Calculated properties

Formula  Case  Theory  Remark  Result
amorphous indium gallium zinc oxide with an atomic ratio of In:Ga:Zn = 5:1:6  O atom (bonded to 2 In and 2 Zn at 2.01 to 2.59 Å), defect-free, quenched sample 2  HSE06 on r²SCAN geometries  such values missed their lab check; a learned potential made the glass  NQCC C_Q for ¹⁷O 3.00 MHz
indium gallium oxide (amorphous, 1 In per 1 Ga)  O atom (bonded to 1 In and 3 Ga; 2.70 Å from the defect) at an O vacancy holding one H (charge +1; as H on metal; the missing O was bonded to 3 In and 1 Ga; nearest metals Ga at 1.9 Å, In at 2.2 Å, In at 2.5 Å, In at 2.8 Å and In at 3.2 Å)  r²SCAN  such values missed their lab check; a learned potential made the glass  NQCC C_Q for ¹⁷O 2.30 MHz; quadrupolar asymmetry 0.78
amorphous indium gallium zinc oxide with an atomic ratio of In:Ga:Zn = 3:1:1  O atom (bonded to 2 In and 2 Ga; 3.72 Å from the defect) at an O vacancy holding two H (charge +2; as one H on metal and a hydroxyl; the missing O was bonded to 3 In; nearest metals In at 1.8 Å, In at 2.5 Å, In at 2.7 Å, Zn at 3.3 Å and In at 3.5 Å)  LAK on r²SCAN geometries  such values missed their lab check; a learned potential made the glass  NQCC C_Q for ¹⁷O -2.38 MHz
a-InGaZnO4 model prepared by cooling at 270 K/ps  O atom (bonded to 2 In, 1 Ga and 1 Zn at 1.91 to 2.30 Å), defect-free, quenched sample 1  r²SCAN  such values missed their lab check; a learned potential made the glass  NQCC C_Q for ¹⁷O -2.56 MHz; quadrupolar asymmetry 0.28
amorphous Ga2O3  O atom (bonded to 3 Ga; 2.77 Å from the defect) (the lower in coupling of 2 such) at an O vacancy holding one H (charge +1; as H on metal; the missing O was bonded to 4 Ga; nearest metals Ga at 1.8 Å, Ga at 2.1 Å, Ga at 2.2 Å, Ga at 2.3 Å and Ga at 3.4 Å)  r²SCAN  such values missed their lab check; a learned potential made the glass; the sign means little, as η is near 1  NQCC C_Q for ¹⁷O -4.18 MHz; quadrupolar asymmetry 0.99
gallium zinc oxide (amorphous, 1 Ga per 2 Zn)  O atom (bonded to 1 Ga and 2 Zn at 1.86 to 2.00 Å), defect-free, quenched sample 2  HSE06 on r²SCAN geometries  such values missed their lab check; a learned potential made the glass; the sign means little, as η is near 1  NQCC C_Q for ¹⁷O 4.75 MHz
amorphous indium gallium zinc oxide with an atomic ratio of In:Ga:Zn = 1:2:1  O atom (bonded to 2 Ga and 1 Zn at 1.87 to 2.03 Å), defect-free, quenched sample 3  r²SCAN with semicore states  such values missed their lab check; a learned potential made the glass  NQCC C_Q for ¹⁷O 4.71 MHz
indium zinc oxide (amorphous, 2 In per 1 Zn)  O atom (bonded to 3 In and 1 Zn; 3.03 Å from the defect) (the higher in coupling of 2 such) at interstitial H (charge -1; as H on metal; nearest metals Zn at 1.7 Å, In at 1.8 Å, Zn at 3.0 Å, In at 3.2 Å and In at 3.3 Å)  r²SCAN  such values missed their lab check; a learned potential made the glass; usually not the lowest form at this charge  NQCC C_Q for ¹⁷O 4.95 MHz; quadrupolar asymmetry 0.51
indium gallium oxide (amorphous, 1 In per 2 Ga)  O atom (bonded to 3 Ga; 3.76 Å from the defect) at interstitial H (charge -1; as a hydroxyl; nearest metals Ga at 2.4 Å, In at 2.5 Å, In at 2.8 Å, Ga at 2.9 Å and Ga at 3.0 Å)  HSE06 on r²SCAN geometries  such values missed their lab check; a learned potential made the glass; it may ionize in a larger cell; metals trap two of the electrons, and in HSE06 such forms are almost never as stable as charge +1  NQCC C_Q for ¹⁷O 4.58 MHz
indium gallium oxide (amorphous, 3 In per 1 Ga)  O atom (bonded to 4 In; 3.72 Å from the defect) at an O vacancy (charge +2; the missing O was bonded to 3 In and 1 Ga; nearest metals In at 2.2 Å, Ga at 2.3 Å, In at 2.3 Å, In at 2.8 Å and Ga at 3.1 Å)  r²SCAN  such values missed their lab check; a learned potential made the glass  NQCC C_Q for ¹⁷O -1.98 MHz; quadrupolar asymmetry 0.55
amorphous indium gallium zinc oxide with an atomic ratio of In:Ga:Zn = 2:2:1  O atom (bonded to 2 In, 1 Ga and 1 Zn at 1.95 to 2.15 Å), defect-free, quenched sample 6  LAK on r²SCAN geometries  such values missed their lab check; a learned potential made the glass  NQCC C_Q for ¹⁷O -1.85 MHz
amorphous indium gallium zinc oxide with an atomic ratio of In:Ga:Zn = 2:1:1  O atom (bonded to 2 In and 1 Ga at 1.85 to 2.09 Å), defect-free, quenched sample 6  LAK on r²SCAN geometries  such values missed their lab check; a learned potential made the glass  NQCC C_Q for ¹⁷O 4.24 MHz
amorphous In-Ga-Zn oxide (In:Ga:Zn = 1:3:2)  O atom (bonded to 1 In and 2 Ga at 1.82 to 2.14 Å) (the higher in coupling of 2 such), defect-free, quenched sample 4  HSE06 on r²SCAN geometries  such values missed their lab check; a learned potential made the glass  NQCC C_Q for ¹⁷O 5.41 MHz
amorphous indium gallium zinc oxide with an atomic ratio of In:Ga:Zn = 1:1:2  O atom (bonded to 2 Ga and 1 Zn; 3.04 Å from the defect) at an O vacancy (charge +2; the missing O was bonded to 1 In, 1 Ga and 2 Zn; nearest metals Zn at 2.4 Å, In at 2.4 Å, Zn at 2.6 Å, Ga at 2.8 Å and Ga at 3.6 Å)  LAK on r²SCAN geometries  such values missed their lab check; a learned potential made the glass; includes a lasting rearrangement of the glass  NQCC C_Q for ¹⁷O 5.14 MHz
amorphous indium gallium zinc oxide with an atomic ratio of In:Ga:Zn = 4:2:3  O atom (bonded to 1 In, 1 Ga and 1 Zn; 3.28 Å from the defect) at an O vacancy holding one H (charge -1; as H on metal; the missing O was bonded to 2 In and 1 Zn; nearest metals In at 1.7 Å, In at 2.1 Å, Zn at 2.1 Å, In at 3.4 Å and In at 3.5 Å)  r²SCAN  such values missed their lab check; a learned potential made the glass; metals trap two of the electrons, and in HSE06 such forms are almost never as stable as charge +1  NQCC C_Q for ¹⁷O 4.19 MHz; quadrupolar asymmetry 0.81
amorphous indium gallium zinc oxide with an atomic ratio of In:Ga:Zn = 3:2:1  O atom (bonded to 3 In; 2.87 Å from the defect) at an O vacancy (charge 0; the missing O was bonded to 3 In and 1 Ga; nearest metals Ga at 1.4 Å, In at 1.8 Å, In at 2.3 Å, In at 2.9 Å and Ga at 3.7 Å)  r²SCAN  such values missed their lab check; a learned potential made the glass; the structure isn't a minimum in HSE06  NQCC C_Q for ¹⁷O 5.74 MHz; quadrupolar asymmetry 0.35
amorphous indium gallium zinc oxide with an atomic ratio of In:Ga:Zn = 1:1:4  O atom (of a hydroxyl; neighbours In at 2.27 Å (which has 6 O), In at 2.32 Å (6 O), In at 2.44 Å (5 O); H at 1.004 Å; 1.0 Å from the defect) at interstitial H (charge -1; as a hydroxyl; nearest metals Ga at 2.5 Å, In at 2.5 Å, In at 2.6 Å, In at 2.7 Å and Zn at 2.8 Å)  LAK on r²SCAN geometries  such values missed their lab check; a learned potential made the glass; it may ionize in a larger cell; metals trap two of the electrons, and in HSE06 such forms are almost never as stable as charge +1; includes a lasting rearrangement of the glass  NQCC C_Q for ¹⁷O -3.79 MHz; quadrupolar asymmetry 0.40